First-principles data

KNaNb₂O₆ [R3, rhombohedral] by r²SCANh → computed energy gap 5.30 eV
ScHfZrCl₇ [C2, monoclinic] by HSE06 → computed energy gap 0.51 eV
CuFeSeI [P3m1, trigonal] by HSE06 → computed energy gap 2.22 eV
RaZrS3 [Cmc21] by HSE06 → computed energy gap 0.77 eV
TaBr2F2 [Pc] by HSE06 → computed energy gap 1.87 eV
AlTeBr [P2₁/c, monoclinic] by G0W0 with spin-orbit coupling → computed energy gap 4.31 eV
Cs2AsF5 [I4mm] by DD-r²SCANH with spin-orbit coupling → computed energy gap 8.82 eV
Na₂ZnF₄ [Fd3̄m, cubic] by r2SCAN → computed energy gap 5.53 eV
Zn₃As₂ [P4₂/nmc, tetragonal] by HSE06 with spin-orbit coupling → computed energy gap 0.62 eV [expt.: Zn3As2 (α): band gap 0.93 eV (298 K)]
Zr₅CuAs₃ [P6₃/mcm, hexagonal] by PBE → computed energy gap 0.00 eV
CsRbCN₂ [P3̄m1, trigonal] by r2SCAN → computed energy gap 2.47 eV
Ra₂SI₂ [P3̄m1, trigonal] by HSE06 → computed energy gap 3.90 eV
NaAgIn2Te4 [I-42m] by r²SCAN+rVV10 → computed energy gap 0.67 eV
CsNaO [Cmcm, orthorhombic], start: HSE06 by GW (G0W0@HSE06) → computed energy gap 3.24 eV
Cu5Fe3S6Cl2 [P63mc] by r2SCAN → computed energy gap 0.77 eV
VMoCl₆ [R3̄, rhombohedral] by r²SCAN+U → computed energy gap 1.08 eV
CsKBe₂O₃ [C2/m, monoclinic] by HSE06 → computed energy gap 3.51 eV
Zr₅Nb₂O₁₂ [Imm2, orthorhombic] by r2SCAN → computed energy gap 0.84 eV
SrPdHfTe₃ [Cmcm, orthorhombic] by HSE06 → computed energy gap 0.00 eV
InSe [P2₁/c, monoclinic] by HSE06 → computed energy gap 0.80 eV [expt.: InSe (hexagonal): band gap 1.32 eV (30 K)]
SrOsSi [P4/nmm, tetragonal] by r²SCAN+rVV10 → computed energy gap 0.00 eV
NiTa5S4 [Aem2] by r2SCAN → computed energy gap 0.00 eV
Na(ClO₄)He₄ [F4̄3m, cubic] by DD-r²SCANH → computed energy gap 13.48 eV
SiH₃Br [Cmc2₁, orthorhombic] by HSE06 → computed energy gap 5.99 eV